| formula | symmetry | system | method | result |
|---|---|---|---|---|
| NbW3S6Se2 | P-6m2 | neutral W self-interstitial (W_{i}), 36-atom simulation cell | r2SCAN+rVV10 | D(E) averaged from about 0.4 eV below to about 0.4 eV above E_F 0.199 states/eV per atom |
| V-W compound V3W | Fm-3m | (110) surface plane, slab thickness = 4.3 Å | LDA+SOC | D(E) averaged from about 0.2 eV below to about 0.2 eV above E_F 1.497 states/eV per atom |